{"compound": "the reaction Mo(C2H5)Cl3* + H* → MoCl3* + C2H6* on Mo(110)", "method": "rev-vdW-DF2", "remark": "this method missed its lab check; a bond is so stretched that an adsorbate may be little more than its pieces; further bonds break past the saddle; the top lies below the separated reactants or products", "Ea relative to separately adsorbed reactants [eV]": 0.98}
{"compound": "protonation of adsorbed acac by HCOOH* to form Hacac* and HCOO* on Ru(10-15)", "system": "Hacac: acetylacetone (enol), acac: acetylacetonate", "method": "rev-vdW-DF2", "remark": "this method missed its lab check; the barrier may be too low, as DFT didn't follow the whole path", "Ea relative to separately adsorbed reactants [eV]": 0.32}